Sr₃TaO₆ [No. 14] was studied in HSE06, where its electron mass in the lightest direction equals 0.39 m_e, its electron mass in the heaviest direction equals 1.4 m_e, its electron density of states mass equals 0.41 m_e, its effective density of conduction states at 300 K equals 6.7e+18 per cm³, its hole mass equals 2.1 m_e and its hole mass in the lightest direction equals 1.4 m_e.